Hf3Zr2WN6 (P3m1)
functional: rSCAN
DOS within ~0.4 eV of EF: 0.350 states/eV per atom

NbWS5 (P21/m)
functional: r²SCAN+rVV10
heat of formation: -1.0 eV/atom